## Ba5SrB2P2O6 in P-6m2, no. 187
HSE06 results
remark: doubtful: it includes the strain energy of another functional's geometry
energy of mixing from Sr3BPO3 and Ba3BPO3 in the P63/mmc structure: -0.944 meV/atom